First-principles data

Compound	Space group	Case	Theory	Workfunction [eV]
ThCr2Si2-type LaCo2Si2	I4/mmm	(001) facet	r²SCAN	1.76
trigonal Y3Zr2N4	P-3m1	(01-13) facet	r²SCAN	2.47
tetragonal LiAu7Al2	I4/mmm	(110) facet	r²SCAN	4.45
Mn5Co2	C2/m	(112) surface	r²SCAN	4.60